The In_Hf–Y_Hf complex in monoclinic HfO2 was studied in r2SCAN, where its metastable charge-state transition level (2−/−) referenced to the VBM equals 0.24 eV. Sr on Hf's site next to Y on Zr's site in HfZrO4 (space group Pc) (an ordered alloy) was studied in HSE06, where its metastable charge-state transition level (2−/−) referenced to the VBM equals 1.60 eV, its metastable charge-state transition level (2−/−) under the CBM equals 3.98 eV, its metastable charge-state transition level (3−/2−) referenced to the VBM equals 1.13 eV and its metastable charge-state transition level (3−/2−) under the CBM equals 4.45 eV. The Ca_Zr–Mg_Zr complex in baddeleyite (O2Zr) was studied in HSE06, where its metastable charge-state transition level (4−/3−) referenced to the VBM equals 1.79 eV and its metastable charge-state transition level (4−/3−) under the CBM equals 3.42 eV. The Be_Ga–V_Ga complex in β-Ga2O3 (space group C2/m) was studied in PBE0 (remark: Be_Ga–v_Ga can rearrange into a lower defect), where its metastable charge-state transition level (2−/−) referenced to the VBM equals 2.04 eV. The Mg_Al–Cu_i complex in alpha-Al2O3 was studied in r2SCAN (remark: the host may rearrange around Mg_Al–Cu_i(-2); Mg_Al–Cu_i can rearrange into a lower defect), where its metastable charge-state transition level (2−/−) referenced to the VBM equals 6.31 eV.